First-principles data

With HSE06 on r2SCAN geometries, we obtain for a Ga atom (bonded to 4 O; 3.59 Å from the defect) at an O vacancy (charge 0; the missing O was bonded to 1 In and 2 Ga; nearest metals Ga at 1.5 Å, Ga at 1.5 Å, In at 2.3 Å, Ga at 2.7 Å and Ga at 3.5 Å) in amorphous In-Ga-Zn-O (In:Ga:Zn = 2:3:1) (remark: such values missed their lab check; a learned potential made the glass) a quadrupole coupling C_Q of ⁷¹Ga of 18.8 MHz.

With transition-state theory with Eckart tunneling on ωB97M-V//ωB97X-D3(BJ), we obtain for the gas-phase oxidative addition of H2 to RuH2(PF3)3 to form RuH4(PF3)3 (remark: this method missed its lab check on rates; in ωB97M-V at 300 °C it's limited by collisions, so only an upper bound; overstated, as the saddle lies below the reactants; may be far slower at low pressure) a log10 of the rate constant in cm³ molecule⁻¹ s⁻¹ (100 °C, high-pressure limit) of -8.8, a log10 of the rate constant in cm³ molecule⁻¹ s⁻¹ (200 °C, high-pressure limit) of -8.8, a log10 of the rate constant in cm³ molecule⁻¹ s⁻¹ (300 °C, high-pressure limit) of -8.7 and a log10 of the rate constant in cm³ molecule⁻¹ s⁻¹ (400 °C, high-pressure limit) of -8.7.

Calculations on the gas-phase oxidative addition Pt(acac)2 + SiH4 → PtH(SiH3)(acac)2 (acac: acetylacetonate) with r2SCAN-D4//ωB97X-D3(BJ) (remark: the same calculation in ωB97M-V missed its lab check on activation energies) yield an activation enthalpy at 298 K (from separated reactants, singlet path) of 101.8 kJ/mol.

With r2SCAN-D4//ωB97X-D3(BJ), we obtain for the gas-phase dissociative ionization e⁻ + MgCp(NCO) → Mg(NCO)⁺ + Cp + 2 e⁻ (remark: not checked against measurements) a thermochemical threshold energy at 0 K of 11.28 eV.